Calculated properties

At the PBEsol level, Ga2Al5P4Sb3 (space group R3m) shows an energy of formation of -0.28 eV per atom.
At the SevenNet-0 (machine-learned potential) level, Na3La3S3Te2Se (space group Cm) shows an energy of formation of -1.69 eV per atom.
At the r²SCAN+SOC level, RhCu2Al3 (space group P-3m1) shows an energy of formation of -0.56 eV per atom.
According to WC, ZnCdHg2SeS2Te (space group Pm) (remark: doubtful: it includes the strain energy of another functional's geometry) has an energy of formation of -0.34 eV per atom.
At the r²SCAN+SOC level, KMgCuSe2 (space group P2/c) shows an energy of formation of -1.07 eV per atom.
According to LDA, LaCo4Al3 (space group R-3m) has an energy of formation of -0.41 eV per atom.
According to HSE06, Pd3InSnBi (space group R3) has an energy of formation of -0.46 eV per atom.
According to MS-PBEl, Mg3PtPd2 (space group P4/mmm) has an energy of formation of -0.78 eV per atom.
According to MACE-MPA-0 (machine-learned potential), Zn3CdAs8 (space group P-3m1) has an energy of formation of 0.11 eV per atom.
At the PET-MAD-S 1.6 (machine-learned potential) level, W2MoPt (space group P4/mmm) shows an energy of formation of 0.03 eV per atom.
According to PBEsol, Zr2V2CN3 (space group Cmmm) (remark: doubtful: two programs disagree under PBEsol) has an energy of formation of -1.25 eV per atom.
At the HSE06 level, Mg2SiGeP4 (space group I-4) shows an energy of formation of -0.43 eV per atom.